Calculated properties

BaMgRu₂O₈ [P-3] was studied in hybrid DFT (HSE06), where its calculated Eg (direct) equals 2.62 eV.
Within hybrid DFT (HSE06), CsNF₆ [R-3m] is found to have a calculated Eg (direct) of 4.68 eV and a calculated band gap in the presence of spin-orbit coupling of 4.52 eV.
NiCr₃O₆ [R3] was studied in r2SCAN+U, where its calculated Eg (direct) equals 0.24 eV.
C₇H₅F₂NO [P2₁] was studied in hybrid DFT (HSE06), where its calculated Eg (direct) equals 5.00 eV and its calculated band gap in the presence of spin-orbit coupling equals 4.80 eV.
C₁₅H₁₀Cl₂N₄O₂ [P-1] was studied in hybrid DFT (HSE06), where its calculated Eg (direct) equals 3.59 eV and its calculated band gap in the presence of spin-orbit coupling equals 3.59 eV.
Ba₃Sr₃Sb₂As₄ [P-62m] was studied in r2SCAN+rVV10, where its calculated Eg (direct) equals 0.77 eV and its calculated band gap in the presence of spin-orbit coupling equals 0.24 eV.
Na₂Co(CO₃)(SO₄) [P2₁] was studied in r2SCAN+U, where its calculated Eg (direct) equals 3.18 eV.
LiAgS [Cmme] was studied in hybrid DFT (HSE06), where its calculated Eg (direct) equals 3.27 eV and its calculated band gap in the presence of spin-orbit coupling equals 2.63 eV.
RbPtPaS3 [Cmcm] was studied in hybrid DFT (HSE06), where its calculated Eg (direct) equals 1.42 eV, its calculated band gap in the presence of spin-orbit coupling equals 1.26 eV and its calculated smallest direct gap including spin–orbit coupling (SOC) equals 1.31 eV.
Sr5Te4Se [I4/mmm] was studied in hybrid DFT (HSE06), where its calculated Eg (direct) equals 2.52 eV, its calculated band gap in the presence of spin-orbit coupling equals 2.17 eV and its calculated smallest direct gap including spin–orbit coupling (SOC) equals 2.23 eV.
Within hybrid DFT (HSE06), TaVO₅ [P4/n] is found to have a calculated Eg (direct) of 3.44 eV, a calculated band gap in the presence of spin-orbit coupling of 3.32 eV and a calculated smallest direct gap including spin–orbit coupling (SOC) of 3.43 eV.
PbRuTeO₆ [P312] was studied in DFT (r2SCAN), where its calculated Eg (direct) equals 0.53 eV and its calculated band gap in the presence of spin-orbit coupling equals 0.45 eV.
Rb₂AuF₅ [P4/mmm] was studied in DFT (r2SCAN), where its calculated Eg (direct) equals 0.65 eV and its calculated band gap in the presence of spin-orbit coupling equals 0.67 eV.
Na₃ScPu₂S₆ [C2/m] was studied in hybrid DFT (HSE06), where its calculated Eg (direct) equals 2.49 eV.
EuFe₄Cm₃O₁₂ [Pm] was studied in hybrid DFT (HSE06), where its calculated Eg (direct) equals 2.41 eV.
Within hybrid DFT (HSE06), Cd(OH)Br [P63mc] is found to have a calculated Eg (direct) of 2.90 eV, a calculated band gap in the presence of spin-orbit coupling of 2.72 eV and a calculated smallest direct gap including spin–orbit coupling (SOC) of 2.72 eV.
Within hybrid DFT (HSE06), Rb2KYbF6 [P21/c] is found to have a calculated Eg (direct) of 6.81 eV.
Cs₃PrPm₂S₆ [C2/m] was studied in r2SCAN+rVV10 (remark: 4f levels left out), where its calculated Eg (direct) equals 2.64 eV.
Within hybrid DFT (HSE06), KNaHfF₆ [P-31c] is found to have a calculated Eg (direct) of 9.46 eV, a calculated band gap in the presence of spin-orbit coupling of 9.41 eV and a calculated smallest direct gap including spin–orbit coupling (SOC) of 9.45 eV.
C₁₆H₁₆Cl₂O₂Sn [Cc] was studied in hybrid DFT (HSE06), where its calculated Eg (direct) equals 5.20 eV, its calculated band gap in the presence of spin-orbit coupling equals 5.20 eV and its calculated smallest direct gap including spin–orbit coupling (SOC) equals 5.20 eV.
Within hybrid DFT (HSE06), SrCa₂Fe₆As₆ [C2/m] is found to have a calculated Eg (direct) of 0.37 eV.
Ba2BiFeO5 [Cmc21] was studied in hybrid DFT (HSE06), where its calculated Eg (direct) equals 3.49 eV and its calculated band gap in the presence of spin-orbit coupling equals 3.28 eV.
C₁₁H₁₅Cl₆NO₃ [P2₁] was studied in r2SCAN+rVV10, where its calculated Eg (direct) equals 4.03 eV.
Within hybrid DFT (HSE06), RbNpVO6 [C2] is found to have a calculated Eg (direct) of 3.61 eV.